formula, space group, system, theory, remark, result, measured
pair of neutral S and Ag atoms in vacuum, -, "screened-to-unscreened ratio of the internuclear potential, for the lowest state found", scalar-relativistic r²SCAN, not checked against measurements, Coulomb screening factor for atoms 1.2 Å apart 0.00460; Coulomb screening factor for atoms 1.3 Å apart 0.00313; Coulomb screening factor for atoms 1.4 Å apart 0.00206; Coulomb screening factor for atoms 1.5 Å apart 0.00128; Coulomb screening factor for atoms 1.6 Å apart 0.000709; Coulomb screening factor for atoms 1.8 Å apart -7.52e-07, -
Si2N2O, Cmc21, "Sn on Si's site, charge -1, spin 1/2, about C1 symmetry, nucleus: Sn with 1 O at 2.02 Å and 3 N at 2.05 to 2.11 Å, part of the defect and with the most spin", PBEsol on HSE06 geometries, this charge is never the stable one, net spin within the atom's Voronoi cell 0.404 electrons, -
the aqueous cleavage of the Si-N bond of SiCl(OH)2-NHSiH3 (a cluster model of nitride with leftover Cl) by water, -, "3 further explicit waters, in pure water, associative path", DLPNO-CCSD(T)/CBS//B3LYP-D4 plus ωB97M-V/SMD solvation, this method missed its lab check, "complexation free energy at 25 °C (reactant complex minus separated reactants) 11.1 kJ mol⁻¹; ΔG of TS1 for Si-O bond formation at 25 °C with respect to the separate reactants 46.2 kJ mol⁻¹; G(first intermediate, adduct) − G(separated reactants) at 25 °C 29.9 kJ mol⁻¹; second-intermediate free energy referenced to the free reactants (adduct, 25 °C) 66.6 kJ mol⁻¹; Gibbs energy ΔG at 25 °C of the third intermediate (an adduct) referenced to infinitely separated reactants -4.4 kJ mol⁻¹; Gibbs free energy of the fourth transition state (Si-N bond cleavage) relative to the separated reactants at 25 °C 14.4 kJ mol⁻¹", -
the reaction CNCO* → CN* + CO* on Co(0001), -, -, harmonic transition-state theory on rev-vdW-DF2, this method missed its lab check on barriers, "log10 of the forward rate constant in s⁻¹ at 200 °C 9.0; log10 of the forward rate constant in s⁻¹ at 300 °C 9.6; log10 of the forward rate constant in s⁻¹ at 400 °C 10.0; log10 of the reverse rate coefficient in s⁻¹ per surface site at 300 °C, for unit coverages of the reacting species -0.5", -
an isolated pair of neutral Cs and Au atoms, -, "lowest electronic state found, relative to the separate atoms", scalar-relativistic ωB97M-V, not checked against measurements, interaction energy ΔE_int at 0.9 Å 568.6 eV; interaction energy ΔE_int at 1 Å 358.0 eV; interaction energy ΔE_int at 1.1 Å 227.0 eV; interaction energy ΔE_int at 1.2 Å 145.5 eV; interaction energy ΔE_int at 1.3 Å 94.22 eV; interaction energy ΔE_int at 1.4 Å 61.47 eV, -
"TaO(OH)2-OTaO(OH)2 + HF2⁻ + NH4⁺ reaction (aqueous, Ta-O cleavage, Ta2O5 cluster model)", -, "route starting with metal binding of the new group, in 1 M pre-associated etchant with 3 extra explicit solvent waters", PBE0-D3(BJ)/SMD//B3LYP-D4, "this method missed its lab check; rough, as its top isn't a saddle; the metal has fewer neighbors than in many solids, so may react far more easily than its film; the metal may hold too few waters; ωB97M-V's barriers on metals are below measured ones; forms with a further bridge, which can be much lower, were left out", maximum Gibbs energy rise from the reactants or any minimum to a later transition state at 25 °C 60.6 kJ mol⁻¹; log10(k_Eyring/s⁻¹) per bond at 25 °C with 1 mol/L pre-associated etchant 2.2, -
rutile (titanium dioxide), -, ruthenium interstitial, r²SCAN with HSE06 band edges, a lower state may be missing; a further charge may be stable, highest stable charge q 6 e; lowest charge state that is stable 0.00 e, -
Cl-atom loss on electron ionization of gaseous MoO2Cl2 (products: MoO2Cl⁺ + Cl + 2 e⁻), -, -, CCSD(T)//ωB97X-D3(BJ), not checked against measurements; some of this molecule's thresholds have a large triples correction, reaction threshold energy from thermochemistry at 0 K 13.48 eV, -
"hydroxylated monoclinic HfO2(-111) slab carrying 2.3 terminal OH groups, 2.3 bridging OH groups and 2.3 H2O molecules per square nanometer", -, "band of the scissor of OH2 bonded to Hf (3 modes per cell), cell area 1.3 nm²", DFT-PBEsol, not checked against measurements, absolute IR intensity A per cell (E-field perpendicular to the surface) 13 km/mol, -
gas-phase reaction e + Al(O)H → AlH + O⁺ + 2e, -, -, ωB97M-V//ωB97X-D3(BJ), not checked against measurements, reaction threshold energy from thermochemistry at 0 K 18.88 eV, -
reaction HCl* + O* → OH* + Cl* on Si-terminated MnP-type RhSi(011) (axes b < a < c), -, -, harmonic transition-state theory on optB88-vdW//rev-vdW-DF2, the same calculation in rev-vdW-DF2 missed its lab check on barriers, "log10 of the forward reaction rate per site in s⁻¹ at unit coverages and 200 °C 12.2; log10 of the forward reaction rate per site in s⁻¹ at unit coverages and 300 °C 12.3; log10 of the forward reaction rate per site in s⁻¹ at unit coverages and 400 °C 12.4; log10 of the reverse rate coefficient in s⁻¹ per surface site at 300 °C, for unit coverages of the reacting species -6.8", -
gallium nitride, -, "gallium vacancy defect complexed with boron on the gallium site, in the most stable geometry along its diffusion pathway", DFT-PBEsol, a rival form or path lies close; not checked against measurements, "charge-state -3 relaxation volume, Fermi level pinned to the valence band edge -9.2 Å^3; V_rel (q = -3, E_F = CBM) -26.0 Å^3", -
zinc-blende InP, F-43m, "P on In's site next to a vacancy of In, in its lowest form at each charge", DFT-HSE06, -, "hydrostatic strain-induced shift in formation energy for charge state q = -1 at ΔV/V = -1.5%, with E_F at the valence band maximum -260 meV; hydrostatic strain-induced shift in formation energy for charge state q = -1 at ΔV/V = +1.5%, with E_F at the valence band maximum 228 meV; strain-induced change in formation energy of the defect in charge state -1 with the Fermi level at the valence band maximum, most favourable orientation, (001) biaxial strain of -2% -465 meV; strain-induced change in formation energy of the defect in charge state -1 with the Fermi level at the valence band maximum, most favourable orientation, (001) biaxial strain of +2% 48 meV; change in defect formation energy at -1% strain under uniaxial stress along [110] for charge state -1, most favorable orientation, Fermi level at the VBM -142 meV; change in defect formation energy at +1% strain under uniaxial stress along [110] for charge state -1, most favorable orientation, Fermi level at the VBM -4 meV", -
adsorbed Rh(CO) on Rh(111), -, -, rev-vdW-DF2, this method missed its lab check, "ΔE_f [Rh(s), CH4(g), H2O(g), H2(g) reference] 2.05 eV", -
gas-phase dissociation Nb(OEt)4⁺ → Nb(OEt)3 + OEt⁺ (rearranged), -, -, ωB97M-V//ωB97X-D3(BJ), not checked against measurements, dissociation energy (T = 0 K) 5.17 eV, -
bare amorphous Al2O3, -, "surface O atom (bonded to 3 Al; 3.2 Å below the adsorbate-free surface's top heavy atom) beside reacted HF (split into F (on Al) and H (on O)), coverage 0.90 per nm²", r²SCAN on r²SCAN+rVV10 geometries, "one small patch, and a learned potential made the glass; other products may be lower", "O Bader charge (ground state) -1.68 e; O Bader charge (core-hole state, incl. hole charge) -0.97 e", -
bare amorphous InGaZnO4, -, "reaction H2S → SH* + H* (dissociative adsorption), 1.16 nm² cell", HSE06-D3(BJ)//r²SCAN+rVV10, not checked against measurements; one patch of a glass that a learned potential made, "energy of adsorption of the unreacted species (exothermic taken as negative) -1.10 eV; relative energy of the product (non-interacting reactants taken as zero) -2.14 eV; reaction energy (from the separated reactants to the product, at the best site found) -2.35 eV", -
Ta at an Ti site in a-TiSi, -, site average, DFT-r2SCAN, not checked against measurements; a learned potential made the glass, E_sub with μ_Ta and μ_Ti set to the bulk elements 0.51 eV, -
"reaction MoO2Cl2(g) + 10 SiH3Cl(g) → MoSi2(s) + 6 SiCl2(g) + 2 SiO(g) + 15 H2(g), per MoO2Cl2 consumed", -, -, CCSD(T) with measured sublimation enthalpies and rev-vdW-DF2's formation energy of the solid, -, reaction enthalpy at 298 K 7.17 eV, -
bixbyite yttrium oxide, -, "platinum on the yttrium site, Wyckoff 24d, CN = 6 (O), d_avg = 2.28 Å", r²SCAN with HSE06 band edges, "spin-orbit coupling matters here, and is left out; less sure for a partly filled d or f shell; a charge may not be stable; the host's gap may be too narrow", (1+/0) thermodynamic transition level above the valence band edge 2.60 eV; (1+/0) thermodynamic transition level below the conduction band edge 3.06 eV; (0/1-) thermodynamic transition level above the valence band edge 2.64 eV; (0/1-) thermodynamic transition level below the conduction band edge 3.02 eV, -
dissociation of MoO(NH)(OH)Cl2* into MoO(NH)Cl2* and OH* on Mo/N-terminated β-Mo2N(001), -, -, rev-vdW-DF2, this method puts whole depositions too far uphill, Δ_rE for separately adsorbed species -0.35 eV, -
W, Im-3m, "randomly placed interstitial O atoms, 12.0 per 100 lattice sites", DFT-PBEsol, not fully relaxed, d_min(O–O) 2.18 angstrom; d_min(O–W) 1.94 angstrom; d_min(W–W) 2.44 angstrom, -
Si, Fd-3m, "cleavage through a sheet of interstitial H in the (111) plane, 7.8 H per nm² or 1 per primitive cell of the plane, neutral cell, cut between atomic planes 2.36 Å apart", PBEsol on rescaled r²SCAN geometries, not checked against measurements; the guests' form in the crystal is probably only metastable, "change in relaxed work of separation per H atom (bulk-to-surface segregation energy, negative if embrittling) -2.27 eV; relative change in relaxed W_sep vs. the pure crystal -87.3 %; ideal work of separation to form two relaxed surfaces 0.413 J/m²", -
h-boron nitride, No. 194, chlorine on the nitrogen site, r²SCAN+rVV10 with HSE06 band edges, a further charge may be stable, highest stable charge q 2 e; lowest charge state that is stable -2 e, -
amorphous phase of In-Ga-Zn-O with 1:3:6 cation stoichiometry, -, "O atom (bonded to 1 In and 2 Zn; 2.76 Å from the defect) at an O vacancy holding one H (charge -1; as H on metal; the missing O was bonded to 1 In, 2 Ga and 1 Zn; nearest metals Ga at 1.7 Å, Ga at 1.7 Å, Zn at 1.9 Å, In at 2.6 Å and Ga at 3.2 Å)", LAK on r²SCAN geometries, "such values missed their lab check; a learned potential made the glass; metals trap two of the electrons, and in HSE06 such forms are almost never as stable as charge +1", oxygen-17 quadrupolar coupling C_Q 5.35 MHz, -
"InCp adsorbed on hydroxylated wurtzite ZnO(0001), with 5.6 bridging OH per nm²", -, "coverage 0.92 per nm², intact", HSE06-D3//r²SCAN+rVV10, "not checked against measurements; partly dissociated, with a bond stretched by over 18%; the slab has an unscreened polarization field; a bond of the surface opens", E_ad (negative values indicate attraction to the surface) -1.51 eV, -
orthorhombic nickel monosilicide, No. 62, -, optB88-vdW//rev-vdW-DF2, -, formation energy from the elements -0.42 eV per atom, formation enthalpy -89.6 kJ/mol (298 K)
amorphous phase of In-Ga-Zn-O with 10:1:1 cation stoichiometry, -, "O atom (bonded to 4 In; 2.95 Å from the defect) at an O vacancy holding one H (charge +1; as H on metal; the missing O was bonded to 2 In, 1 Ga and 1 Zn; nearest metals In at 2.1 Å, Zn at 2.2 Å, In at 2.2 Å, Ga at 2.4 Å and In at 3.6 Å)", DFT-r2SCAN, "not checked against measurements; a learned potential made the glass; without the cell's charged background, about 0.2 eV higher per unit of positive charge; with the core hole its sign may differ", "initial-state O 1s core-level shift (CLS) from the mean O binding energy in the defect-free film 0.28 eV; O 1s BE shift (initial state only, same atom, defective minus pristine) 0.03 eV", -
AlN in the sodium chloride structure with Mg occupying 4.17% of the cation positions and O occupying 4.17% of the anion positions, -, "unstressed, disorder represented by a single Al46Mg2N46O2 quasirandom cell", HSE06 on r²SCAN+rVV10 geometries, the same calculation in r2SCAN+rVV10 missed its lab check, total energy difference with respect to the wurtzite phase 268.1 meV per formula unit, -
alpha-quartz silica, -, "phosphorus on the silicon site complexed with carbon on the oxygen site, charge 0, spin 1/2, about C1 symmetry, nucleus: P with 3 O at 1.57 to 1.58 Å and 1 C at 1.64 Å, part of the defect, 1.64 Å from the atom with the most spin", DFT-HSE06, the isotropic part lacks core polarization, eigenvalue of A(³¹P) closest to zero -81.0 MHz; ³¹P A-tensor principal component of second-largest magnitude -121 MHz; ³¹P principal hyperfine coupling constant (largest in magnitude) -128 MHz, -
As-site-doped InAs (F-43m) with 5.6×10²⁰ Si atoms per cm³ (3.12% of that sublattice), -, "neutral dopant repeated periodically, cell clamped at the dopant-free r2SCAN+rVV10 lattice, SO coupling ignored", LAK on r²SCAN geometries, not checked against measurements, number of valence-band holes per acceptor 1, -
polar orthorhombic (Pca21) Hf0.75Zr0.25O2 with La on 12.5% of the cation sites and compensating vacancies on 3.12% of the O sites, -, "stress-free, one quasi-random Hf21Zr7La4O62 cell, single domain, axis 1 the long one and 3 along the polarization as counted from fluorite", DFT (LDA), not checked against measurements; functionals disagree widely, "film piezoelectric modulus d33,f under substrate clamping, along c -1.75 pm/V", -